orthorhombic Mo2Ni6P3 (No. 59) by DFT-r2SCAN -> ⟨V_Bader⟩(Mo) 13.2 Å^3, ⟨V_Bader⟩(Ni) 10.3 Å^3, ⟨V_Bader⟩(P) 12.8 Å^3
hexagonal Ca3Ge4 (No. 176) by DFT-r2SCAN -> ⟨V_Bader⟩(Ca) 14.9 Å^3, ⟨V_Bader⟩(Ge) 30.4 Å^3
C12H20N2O2S (P21) by r2SCAN+rVV10 -> ⟨V_Bader⟩(C) 8.0 Å^3, ⟨V_Bader⟩(H) 6.7 Å^3, ⟨V_Bader⟩(O) 15.5 Å^3, ⟨V_Bader⟩(N) 15.2 Å^3, ⟨V_Bader⟩(S) 32.7 Å^3
tetragonal Sr4Pd4Si (No. 86) by DFT-r2SCAN -> ⟨V_Bader⟩(Sr) 21.8 Å^3, ⟨V_Bader⟩(Pd) 34.1 Å^3, ⟨V_Bader⟩(Si) 16.8 Å^3
orthorhombic Ca2VO4Br (No. 57) by DFT-r2SCAN -> ⟨V_Bader⟩(Ca) 12.4 Å^3, ⟨V_Bader⟩(V) 7.2 Å^3, ⟨V_Bader⟩(O) 15.0 Å^3, ⟨V_Bader⟩(Br) 33.8 Å^3
orthorhombic Ga2CrSbO8 (No. 65) by r2SCAN+U -> ⟨V_Bader⟩(Ga) 6.9 Å^3, ⟨V_Bader⟩(Cr) 6.4 Å^3, ⟨V_Bader⟩(Sb) 8.9 Å^3, ⟨V_Bader⟩(O) 11.6 Å^3
HfPt2Al3 (Pmc21) by DFT-r2SCAN -> ⟨V_Bader⟩(Hf) 13.5 Å^3, ⟨V_Bader⟩(Pt) 32.4 Å^3, ⟨V_Bader⟩(Al) 7.3 Å^3
C20H15AuN2Sn (C2/c) by r2SCAN+rVV10 -> ⟨V_Bader⟩(N) 20.7 Å^3, ⟨V_Bader⟩(H) 6.7 Å^3, ⟨V_Bader⟩(Au) 29.8 Å^3, ⟨V_Bader⟩(Sn) 15.9 Å^3, ⟨V_Bader⟩(C) 12.0 Å^3
trigonal La2HgI6 (No. 162) by r2SCAN+rVV10 -> ⟨V_Bader⟩(La) 23.3 Å^3, ⟨V_Bader⟩(Hg) 43.5 Å^3, ⟨V_Bader⟩(I) 55.1 Å^3
CeNdS3 (Pnma) by DFT-r2SCAN -> ⟨V_Bader⟩(Ce) 19.8 Å^3, ⟨V_Bader⟩(Nd) 18.8 Å^3, ⟨V_Bader⟩(S) 27.4 Å^3
rhombohedral CaY3Rh8 (No. 160) by DFT-r2SCAN -> ⟨V_Bader⟩(Ca) 12.4 Å^3, ⟨V_Bader⟩(Y) 14.7 Å^3, ⟨V_Bader⟩(Rh) 19.3 Å^3
trigonal Zr3Co8Al (No. 156) by DFT-r2SCAN -> ⟨V_Bader⟩(Zr) 13.5 Å^3, ⟨V_Bader⟩(Co) 13.8 Å^3, ⟨V_Bader⟩(Al) 11.4 Å^3
tetragonal Li2CaZrF8 (No. 82) by DFT-r2SCAN -> ⟨V_Bader⟩(Li) 3.1 Å^3, ⟨V_Bader⟩(Ca) 11.0 Å^3, ⟨V_Bader⟩(Zr) 9.3 Å^3, ⟨V_Bader⟩(F) 13.8 Å^3
orthorhombic LiAg5Br2Cl4 (No. 38) by r2SCAN+rVV10 -> ⟨V_Bader⟩(Li) 3.5 Å^3, ⟨V_Bader⟩(Ag) 20.6 Å^3, ⟨V_Bader⟩(Br) 29.5 Å^3, ⟨V_Bader⟩(Cl) 28.5 Å^3
HfNb2Te2 (I4/mmm) by r2SCAN+rVV10 -> ⟨V_Bader⟩(Hf) 16.1 Å^3, ⟨V_Bader⟩(Nb) 18.7 Å^3, ⟨V_Bader⟩(Te) 30.7 Å^3
rhombohedral Eu3US6 (No. 148) by r2SCAN+rVV10 -> ⟨V_Bader⟩(Eu) 19.8 Å^3, ⟨V_Bader⟩(U) 18.3 Å^3, ⟨V_Bader⟩(S) 32.8 Å^3